Calculations on tetragonal ordered Hg0.2Cd0.8Te (space group #82) with r2SCAN+rVV10 yield a theoretical density of 6.18 g cm⁻³, a ΔE vs. competing phases of 3 meV per atom and a cohesive energy (E_coh) of 2.30 eV atom⁻¹.